Ca3GeO5 (P-43m); DFT (PBEsol); m_e* 0.42 mₑ
Au2Br3Cl (Pm, #6); DFT-LDA (remark: doubtful: it relaxed to a cell whose proportions differ from the given one's by over 8%; without LO-TO splitting); highest-frequency Γ mode without LO–TO splitting 232 cm⁻¹
GaAl4N2P3 (I-4m2, #119), (001) biaxial strain, ε_∥ = +1.6%, ε_⊥ = 0; DFT (PBEsol); lowest optical phonon frequency at Γ (imaginary shown as negative) 91.82 cm⁻¹
BeCdO2 (I-42d, #122), under 3 GPa pressure; DFT (r2SCAN) (remark: without LO-TO splitting); highest-frequency Γ mode without LO–TO splitting 706 cm⁻¹
Mg2SCl2 (R-3m); PET-OMat-S+D3(BJ) (machine-learned potential); volume per atom 20 Å^3/atom
LaZn3 (P6_3/mmc, #194); hybrid DFT (HSE06); calculated band gap 0.0 eV
Cd5S3SeTe (R3m); optPBE-vdW (remark: doubtful: it includes the strain energy of another functional's geometry); E_form -0.6 eV/atom
InGeTe2 (R-3m, #166); PET-OMAD-S (machine-learned potential); volume per atom 27 Å^3/atom
lutetium oxyselenide (Lu2O2Se) (P-3m1, #164); DFT (PBEsol); E_form -3.1 eV/atom
Bi2Te3-type In2Te3 (R-3m); M06-SX; DOS within ~0.2 eV of E_F 0.146 states/eV per atom
Ru7Pd (Im-3m, #229); HSEsol; DOS within ~0.2 eV of E_F 1.228 states/eV per atom
In3GaAl2Sb6 (P3m1); DFT (PBEsol); K_0 47 GPa